{"compound": "bare Ir(111) surface", "system": "surface Ir atom (bonded to 9 Ir, and to C of the adsorbate; 0.1 Å above the adsorbate-free surface's top heavy atom; one of 2 alike) beside intact adsorbed CpH, adsorbate coverage of 0.98 per nm²", "method": "RPBE ΔSCF on r²SCAN+rVV10 geometries", "remark": "its lab check passed, but had no case like this", "Ir 4f7/2 core-level binding energy (CLBE, Fermi-level reference, aligned to one measured peak) [eV]": 60.49, "Ir 4f7/2 binding energy shift relative to the substrate peak [eV]": -0.32}